DFT results

## orthorhombic Fe3NiAsP in Pmc2_1
PBE results
a-axis lattice constant: 3.558 Å
unit-cell parameter b: 6.746 Å
lattice constant c: 5.919 Å

## MgLaGa in P-62m
PBEsol results
ΔH_f: -0.5 eV per atom

## rhombohedral magnesium cadmium oxide Mg4Cd3O7 in R-3m
r2SCAN results
remark: doubtful: it includes the strain energy of another functional's geometry
ΔH_f: -2.2 eV per atom

## trigonal indium gallium antimonide In2GaSb3 in P3m1
PBEsol results
ΔH_f: -0.1 eV per atom

## MgCu2VO4 in P-6m2
PBE results
atomic volume: 12 A^3/atom

## orthorhombic ScTaNb2Mn2 intermetallic in Imm2, -1% equibiaxial strain in (001)
PBEsol results
a-axis lattice constant: 5.044 Å
unit-cell parameter b: 5.329 Å
lattice constant c: 7.037 Å
density ρ: 9.157 g/cm^3
nearest-neighbor distance averaged over all atoms: 2.641 Å
shortest center-to-vertex distance in the Nb coordination polyhedron: 2.535 Å

## monoclinic Al2Ga2SiO8 in C2/m, ε_[100] = -0.8%, uniaxial
PET-OMat-S (machine-learned potential) results
atomic volume: 10 A^3/atom

## monoclinic silver iron gallium selenide AgFeGa4Se8 in C2, +2.25% shear, axes [010] and [100]
PBE results
nearest-neighbor distance averaged over all atoms: 2.436 Å
shortest center-to-vertex distance in the Ag coordination polyhedron: 2.633 Å
longest Ag–neighbour distance in the first coordination sphere: 2.642 Å

## tetragonal Hg3S2Se in I-4m2
PBEsol results
wavenumber of the lowest-lying optical phonon at the Brillouin zone centre (negative if imaginary): 21.13 cm-1

## cubic zirconium niobium fluoride ZrNbF6 in Fm-3m, (001) in-plane biaxial strain of +3%, no out-of-plane cell relaxation
PW91 results
density of electronic states g(E) within roughly 0.2 eV on either side of the Fermi level: 1.116 states/eV per atom

## rhombohedral ordered LiTa0.5Nb0.5O3 in R3, +0.75% equibiaxial strain in (0001)
WC results
computed VBM–CBM gap: 3.4 eV

## orthorhombic titanium platinum silicide TiPtSi2 in Pmn2_1, (100) in-plane biaxial strain of -3%, no out-of-plane cell relaxation
PBE results
nearest-neighbor distance averaged over all atoms: 2.507 Å
shortest center-to-vertex distance in the Ti coordination polyhedron: 2.540 Å
longest Ti–neighbour distance in the first coordination sphere: 3.039 Å

## orthorhombic titanium ruthenium iridium oxide TiRuIr2O8 in Cmm2
SCAN results
remark: doubtful: it includes the strain energy of another functional's geometry
ΔH_f: -1.6 eV per atom

## HfSiO4 in Ima2, at 3 GPa
r2SCAN results
average electron effective mass: 0.64 m_0

## ordered GeSe0.5Te0.5, two-dimensional (2D) nanosheet, +1% in-plane uniaxial strain perpendicular to the shortest lattice vector
LDA+SOC results
computed VBM–CBM gap: 0.6 eV

## Sr2PbGeO6 in Fm-3m
SevenNet-l3i5 (machine-learned potential) results
remark: without LO-TO splitting
highest-frequency Γ mode without LO–TO splitting: 710 cm-1

## tetragonal BiNb2Ge2Sb in P4mm
PBEsol results
ΔH_f: -0.3 eV per atom

## beta-Si3N4, uniaxial strain ∥ [0001]: -1.5%, transverse dimensions constant
PBEsol results
remark: doubtful
average electron effective mass: 0.69 m_0
experiment: Si3N4 (amorphous): electron mass = 0.5 m_e (film, approximate value)

## PtS2 in P-3m1, -1.6% uniaxial strain along [1-100]
PBE+D3(BJ) results
remark: doubtful: the gap is so narrow that the bands may be crossed or inverted
computed lowest direct band-gap energy E_dir: 0.608 eV

## monoclinic SnHfSi2O8 in Pm
MACE-MPA-0 (machine-learned potential) results
incompressibility: 223 GPa

## orthorhombic P2TeO8 in Pnnm
PBE results
atomic volume: 13 A^3/atom

## cubic ordered BaZr0.5Ti0.5O3 in Fm-3m
LDA results
static dielectric constant ε_0: 76

## TaNbO5 in Cm
rSCAN results
average electron effective mass: 0.58 m_0

## orthorhombic ordered PtSi0.5Ge0.5 in Pmc2_1, ε_[100] = -0.75%, uniaxial
PBEsol results
density of electronic states g(E) within roughly 0.2 eV on either side of the Fermi level: 0.234 states/eV per atom